At the r2SCAN level, Pb4SiO4Br4 [P2_1/c] shows an O 2p PDOS per atom integrated over occupied states of 5.0, an oxygen 2p band centre (filled states only, valence band top at zero) of -2.61 eV, a Br 4p PDOS per atom integrated over occupied states of 5.4 and a bromine 4p band centre (filled states only, valence band top at zero) of -1.22 eV.
At the r2SCAN level, Ga2MnTi [P4/mmm] shows a mean atomic volume of 15 Å³/atom.
At the r2SCAN level, RhMgLiH6 [P-43m] shows an average QTAIM atomic volume of Li of 3.7 Å³, an average QTAIM atomic volume of Mg of 5.6 Å³, an average QTAIM atomic volume of Rh of 18.2 Å³ and an average QTAIM atomic volume of H of 7.4 Å³.
At the r2SCAN level, Ni3YB2 [P6/mmm] shows an Y 4d PDOS per atom integrated over occupied states of 2.2, a band center ε_4d − EF of occupied Y states of -3.48 eV, a Ni 3d PDOS per atom integrated over occupied states of 8.7, a band center ε_3d − EF of occupied Ni states of -2.88 eV, a B 2p PDOS per atom integrated over occupied states of 2.7 and a band center ε_2p − EF of occupied B states of -4.20 eV.
According to r2SCAN, Pt4MgSr [F-43m] has a density of electronic states at εF of 1.11 per eV per atom.
According to r2SCAN, ZnCo3Zr3 [Cmcm] has a main component Vzz of the EFG tensor at Zn of 8.70 ×10²¹ V/m², an EFG asymmetry (Zn) of 0.51, a magnitude of the Zn quadrupole coupling constant of 25.7 MHz and a highest pure quadrupole resonance frequency of zinc of 7.37 MHz.
According to r2SCAN, Au4MgPu3 [Pmmm] has a magnitude of the spin contribution to the plutonium magnetic moment in the presence of SOC of 5.09 μ_B.
At the r2SCAN + spin-orbit coupling level, RaSi7P10 [P1] shows a valence-band spin splitting Δv of 2 meV, an α (VB spin splitting) of 0.08 eV Å and a spin splitting ΔCB of 0.00 meV.
According to r2SCAN, GaZnPd2Mg [P2_1/m] has an ε2^inter(0.5 eV) of 50, an ε2^inter(0.75 eV) of 34, an ε2^inter(1 eV) of 31, an ε2^inter(1.25 eV) of 25, an ε2^inter(1.5 eV) of 17 and an ε2^inter(2 eV) of 11.
At the r2SCAN+rVV10 level, PuLi2RbBr6 [R3] shows an energy above the hull (EAH) of 56 meV per atom, a cohesion energy of 3.50 eV per atom, a crystallographic density Dx of 4.61 g/cm³ and a ΔHf (incl. SOC) of -1.823 eV per atom.
According to r2SCAN, Rh6LaGe4 [P-6m2] has a La 5d PDOS per atom integrated over occupied states of 2.1, a band center ε_5d − EF of occupied La states of -3.00 eV, a La 4f PDOS per atom integrated over occupied states of 0.2, a band center ε_4f − EF of occupied La states of -1.91 eV, a Rh 4d PDOS per atom integrated over occupied states of 8.4 and a band center ε_4d − EF of occupied Rh states of -2.63 eV.
At the r2SCAN level, CuNi4N [C2/c] shows a ρλ figure of merit along the worst transport axis of 21.2 ×10⁻¹⁶ Ω m².
At the r2SCAN level, NiCuAu2 [Cmmm] shows a magnitude of the spin contribution to the nickel magnetic moment in the presence of SOC of 0.49 μ_B.
At the r2SCAN level, Mo7Ti [P4/mmm] shows a ΔEf of -0.1 eV per atom.
According to r2SCAN, Zn2CaK2O4 [C2/m] has a mean atomic volume of 15 Å³/atom.
According to r2SCAN+rVV10, K2C6O4Br2·2H2O [P2_1/c] has a modulus of rigidity of 11.8 GPa, a tensile modulus of 30.5 GPa, a Poisson's ratio of 0.29, a crystallographic density Dx of 2.64 g/cm³, a bulk modulus of 21.5 GPa and a universal elastic anisotropy (AU) of 0.83.
At the r2SCAN + spin-orbit coupling level, Zr5Na4O12 [P-3m1] shows a valence-band spin splitting Δv of 0.00 meV, an α (VB spin splitting) of 0.00 eV Å, a spin splitting ΔCB of 0.00 meV and a k-linear conduction-band spin-splitting coefficient of 0.00 eV Å.
According to r2SCAN+U, Co3NiAgO8 [C2/m] has an O 2p PDOS per atom integrated over occupied states of 4.9 and an oxygen 2p band centre (filled states only, valence band top at zero) of -3.77 eV.
At the r2SCAN level, Sc3CuIn3Si2 [P-62m] shows a main component Vzz of the EFG tensor at Si of -3.04 ×10²¹ V/m² and an EFG asymmetry (Si) of 0.00.
According to r2SCAN, La2ZnTiO6 [R-3] has an average electron effective mass of 5.90 m_e.
According to r2SCAN+U, Ni2SrTeO6 [R3] has an average electron effective mass of 0.39 m_e.
At the r2SCAN level, MgIr3Si7 [R-3c] shows a ΔEf of -0.5 eV per atom.
According to r2SCAN, Ni2NbB4 [Immm] has an ε1 at 633 nm of 2.4 and an imaginary permittivity ε″ at 633 nm of 21.
At the r2SCAN+U level, Cr2Si2O7 [C2/m] shows an energy above the hull (EAH) of 86 meV per atom and a crystallographic density Dx of 3.92 g/cm³.